Simulation summary

compound	symmetry	theory	remark	magnetic moment [Bohr magnetons per atom]
TaBe2	Fd-3m	r2SCAN-L	-	0.00
brannerite-type V2CuO6	No. 12	r2SCAN+U	-	0.00
Nb2Bi2PbO9	No. 139	r2SCAN meta-GGA	-	0.00
InN	No. 216	r2SCAN meta-GGA	-	0.00
Nb3CaO6	No. 71	r2SCAN+rVV10	-	0.00
Hg3SeS2	No. 44	r2SCAN+rVV10	-	0.00
CuLa3O6	No. 10	r2SCAN+U	-	0.00
Mg3Pd4Bi	R-3m	r2SCAN meta-GGA	-	0.00
cristobalite-type BPO4	I-4	r2SCAN+rVV10	-	0.00
half-Heusler RuVSb	-	r2SCAN+rVV10	-	0.00
Ba3BO3P	No. 194	r2SCAN+rVV10	-	0.00
PtNb2Te6	No. 12	r2SCAN+D4	-	0.00
InCu7	No. 225	r2SCAN meta-GGA	-	0.00
MoTaSe4	No. 187	optB86b-vdW	-	0.00
Ca4Au3Sb	I4/mmm	r2SCAN+rVV10	-	0.00
TlAsO2	No. 29	r2SCAN+rVV10	-	0.00
ZrIr2Si	No. 63	r2SCAN meta-GGA	-	0.00
Mg5Pb2	Ibam	r2SCAN meta-GGA	-	0.00
Ga3Fe2	No. 164	r2SCAN meta-GGA	the magnetic order is undecided	0.00
Sc2SeS2	No. 71	r2SCAN+rVV10	-	0.00
SnBeAg2Te4	No. 121	r2SCAN+rVV10	-	0.00
PbIn2Te	No. 122	HSE06+D3	-	0.00
Zr2PS2	R-3m	r2SCAN meta-GGA	-	0.00
Hf8N5	P-4m2	r2SCAN meta-GGA	-	0.00
LiBaSb	P63/mmc	r2SCAN+rVV10	-	0.00
MgFeCrO4	Imma	r2SCAN meta-GGA	-	0.29
ZnCu2SiSe2S2	No. 5	HSE06+D3	-	0.00
CuY2S	No. 63	r2SCAN meta-GGA	-	0.00
Sc2CoAl8	P4/mmm	r2SCAN meta-GGA	-	0.00
Hf3ZnO	Cmcm	r2SCAN meta-GGA	-	0.00
CuZr5Sb3	No. 193	r2SCAN meta-GGA	-	0.00
ScTi5N6	C2/m	r2SCAN meta-GGA	-	0.00